Simulation summary

Within ωB97M-V without VV10//ωB97X-D3(BJ), gaseous Al(NH3) (name: amminealuminium) (remark: not checked against measurements; a structure keeps a stray imaginary mode) is found to have a static isotropic electronic polarizability α_iso of 16.7 Å^3.
PdSn3 in Cmce (crystal structure from r²SCAN, cell edges b, c, a in order of increasing length) was studied in r2SCAN + Boltzmann transport with a constant mean free path (remark: this method missed its lab check; the bands' parts of the mean Hall coefficient nearly cancel, so unequal scattering could change even its sign), where its ordinary RH (B ∥ a, B → 0, 295 K) equals -5.09 ×10⁻¹⁰ m³/C, its low-field ordinary Hall constant at 295 K for a field applied along the b direction (positive if hole-like) equals 2.80 ×10⁻¹⁰ m³/C, its initial slope dρ_H/dB of the ordinary Hall resistivity at 295 K for B ∥ c (negative if electron-like) equals -1.91 ×10⁻¹⁰ m³/C and its orientationally averaged weak-field ordinary Hall coefficient at 295 K equals -1.40 ×10⁻¹⁰ m³/C.
the gas-phase reaction MoOF4 + H2 → Mo(O)HF3 + HF was studied in ωB97M(2)//PBE0-D3(BJ) (remark: not checked against measurements), where its single-step enthalpy of the transition state relative to separated reactants at 298 K equals 165.0 kJ/mol.
Within optB88-vdW//rev-vdW-DF2, the reaction MoO(NH2)Cl4* → MoO(HCl)(NH)Cl3* on Mo/N-terminated β-Mo2N(001) (remark: the same calculation in rev-vdW-DF2 missed its lab check) is found to have an Ea from the adsorbed reactant of 1.80 eV.
An ordered monolayer of the carboxylic acid C13H26O2 (R-COOH → RCOO* + ½ H2, R = dodecyl) on bare (110)-oriented tungsten surface was studied in rev-vdW-DF2 (remark: not checked against measurements; a small difference, which magnifies errors), where its grafting energy per additional molecule between grafting densities of 4.04 and 4.72 nm⁻² (negative = favourable) equals -3.4 eV.
the CH3C(CH3)CH3/Ru(10-15) adsorption system was studied in r2SCAN+rVV10//rev-vdW-DF2 (remark: the same calculation in rev-vdW-DF2 missed its lab check), where its formation energy ΔEf with respect to gaseous CH4 and H2 equals 1.59 eV.
An O atom (bonded to 1 Ga and 3 Zn; 2.38 Å from the defect) at an O vacancy (charge +2; the missing O was bonded to 1 Ga and 3 Zn; nearest metals Zn at 2.1 Å, Zn at 2.4 Å, Ga at 2.5 Å, Ga at 2.9 Å and Zn at 3.2 Å) in amorphous In-Ga-Zn oxide (In:Ga:Zn = 1:3:6) was studied in HSE06 on r2SCAN geometries (remark: such values missed their lab check; a learned potential made the glass; the structure isn't a minimum in HSE06; includes a lasting rearrangement of the glass), where its ¹⁷O quadrupole coupling constant (C_Q) equals 2.19 MHz.
Within scalar-relativistic Hartree-Fock, a single gas-phase pair of neutral Ne and Tc atoms (lowest-lying state found, classical elastic scattering, repulsive part of the interaction, vs. relative kinetic energy) (remark: not checked against measurements) is found to have a transport cross-section σtr at E = 100 eV of 3.20 Å², a transport cross-section σtr at E = 300 eV of 1.79 Å², a transport cross-section σtr at E = 1000 eV of 0.909 Å² and a transport cross-section σtr at E = 3000 eV of 0.424 Å².